Computed values

Q: What does HSE06 give for nitrogen on the silicon site near the interface of nitrided SiO<sub>2</sub> on 4H-SiC(11-20) (4H-SiC side, 2.3 Å from interface no. 1) (remark: one site in one model; shallow levels aren't counted; includes a wider rearrangement of the stack)?
A: The thermodynamically stable charge state with E<sub>F</sub> at the 4H-SiC valence band maximum is 1 e and the equilibrium charge state at E<sub>F</sub> = E<sub>C</sub> in 4H-SiC is 0.00 e.